With Boltzmann equation in the hybrid HSE06, with Zr's mass set to 47.9, we obtain for La2ZrO5 in Pnma (temperature: 300, mass of: Zr, mass: 47.9) a proportion of lattice thermal conductivity due to interband phonon tunnelling at 300 K (Boltzmann transport, HSE06, modified mass for one element) of 10.60 %, a relative contribution of four-phonon processes to the scattering of heat-carrying modes at 300 K, from the HSE06 Boltzmann transport equation with the atomic mass of one element modified of 3.6 %, a MFP above which phonons carry half of the heat at 300 K (HSE06 Boltzmann transport, mass of one element altered) of 54.3 nm, a lattice thermal conductivity along the a axis at 300 K from the Boltzmann transport equation using HSE06, with the mass of one element altered of 3.39 W m⁻¹ K⁻¹, a κL along b at 300 K (BTE, HSE06, one element's mass modified) of 6.69 W m⁻¹ K⁻¹ and a κph parallel to c at 300 K from the Peierls–Boltzmann equation at the HSE06 level, with one element assigned a different mass of 3.51 W m⁻¹ K⁻¹. Calculations on GeN4SnZn2 in Pmn21, orthorhombic (temperature: 300, mass of: Ge, mass: 28.1) with Boltzmann equation in the hybrid HSE06, with Ge's mass set to 28.1 yield a proportion of lattice thermal conductivity due to interband phonon tunnelling at 300 K (Boltzmann transport, HSE06, modified mass for one element) of 0.34 %, a relative contribution of four-phonon processes to the scattering of heat-carrying modes at 300 K, from the HSE06 Boltzmann transport equation with the atomic mass of one element modified of 3.9 %, a MFP above which phonons carry half of the heat at 300 K (HSE06 Boltzmann transport, mass of one element altered) of 488.4 nm, a lattice thermal conductivity along the a axis at 300 K from the Boltzmann transport equation using HSE06, with the mass of one element altered of 48.30 W m⁻¹ K⁻¹, a κL along b at 300 K (BTE, HSE06, one element's mass modified) of 41.84 W m⁻¹ K⁻¹ and a κph parallel to c at 300 K from the Peierls–Boltzmann equation at the HSE06 level, with one element assigned a different mass of 47.08 W m⁻¹ K⁻¹. With Boltzmann equation in the hybrid HSE06, with Mg's mass set to 112.4, we obtain for MgSnP2 in I-42d (temperature: 300, mass of: Mg, mass: 112.4) a proportion of lattice thermal conductivity due to interband phonon tunnelling at 300 K (Boltzmann transport, HSE06, modified mass for one element) of 0.00 %, a relative contribution of four-phonon processes to the scattering of heat-carrying modes at 300 K, from the HSE06 Boltzmann transport equation with the atomic mass of one element modified of 12.0 %, a MFP above which phonons carry half of the heat at 300 K (HSE06 Boltzmann transport, mass of one element altered) of 449.7 nm, a lattice thermal conductivity along the a axis at 300 K from the Boltzmann transport equation using HSE06, with the mass of one element altered of 25.14 W m⁻¹ K⁻¹, a κL along b at 300 K (BTE, HSE06, one element's mass modified) of 25.14 W m⁻¹ K⁻¹ and a κph parallel to c at 300 K from the Peierls–Boltzmann equation at the HSE06 level, with one element assigned a different mass of 27.57 W m⁻¹ K⁻¹. Calculations on chalcopyrite copper aluminium ditelluride (temperature: 300, mass of: Al, mass: 69.7) with Boltzmann equation in the hybrid HSE06, with Al's mass set to 69.7 yield a proportion of lattice thermal conductivity due to interband phonon tunnelling at 300 K (Boltzmann transport, HSE06, modified mass for one element) of 1.24 %, a relative contribution of four-phonon processes to the scattering of heat-carrying modes at 300 K, from the HSE06 Boltzmann transport equation with the atomic mass of one element modified of 16.5 %, a MFP above which phonons carry half of the heat at 300 K (HSE06 Boltzmann transport, mass of one element altered) of 164.7 nm, a lattice thermal conductivity along the a axis at 300 K from the Boltzmann transport equation using HSE06, with the mass of one element altered of 9.04 W m⁻¹ K⁻¹, a κL along b at 300 K (BTE, HSE06, one element's mass modified) of 9.04 W m⁻¹ K⁻¹ and a κph parallel to c at 300 K from the Peierls–Boltzmann equation at the HSE06 level, with one element assigned a different mass of 9.47 W m⁻¹ K⁻¹. Calculations on RbTe2Y in P63/mmc, hexagonal (temperature: 300, mass of: Rb, mass: 7.0) with Boltzmann equation in the hybrid HSE06, with Rb's mass set to 7 yield a proportion of lattice thermal conductivity due to interband phonon tunnelling at 300 K (Boltzmann transport, HSE06, modified mass for one element) of 1.28 %, a relative contribution of four-phonon processes to the scattering of heat-carrying modes at 300 K, from the HSE06 Boltzmann transport equation with the atomic mass of one element modified of 9.6 %, a MFP above which phonons carry half of the heat at 300 K (HSE06 Boltzmann transport, mass of one element altered) of 25.2 nm, a lattice thermal conductivity along the a axis at 300 K from the Boltzmann transport equation using HSE06, with the mass of one element altered of 3.81 W m⁻¹ K⁻¹, a κL along b at 300 K (BTE, HSE06, one element's mass modified) of 3.81 W m⁻¹ K⁻¹ and a κph parallel to c at 300 K from the Peierls–Boltzmann equation at the HSE06 level, with one element assigned a different mass of 1.77 W m⁻¹ K⁻¹. Calculations on calcium wolframate in I41/a, tetragonal (temperature: 300, mass of: Ca, mass: 87.6) with Boltzmann equation in the hybrid HSE06, with Ca's mass set to 87.6 yield a proportion of lattice thermal conductivity due to interband phonon tunnelling at 300 K (Boltzmann transport, HSE06, modified mass for one element) of 14.04 %, a relative contribution of four-phonon processes to the scattering of heat-carrying modes at 300 K, from the HSE06 Boltzmann transport equation with the atomic mass of one element modified of 6.0 %, a MFP above which phonons carry half of the heat at 300 K (HSE06 Boltzmann transport, mass of one element altered) of 5.5 nm, a lattice thermal conductivity along the a axis at 300 K from the Boltzmann transport equation using HSE06, with the mass of one element altered of 2.37 W m⁻¹ K⁻¹, a κL along b at 300 K (BTE, HSE06, one element's mass modified) of 2.37 W m⁻¹ K⁻¹ and a κph parallel to c at 300 K from the Peierls–Boltzmann equation at the HSE06 level, with one element assigned a different mass of 2.33 W m⁻¹ K⁻¹.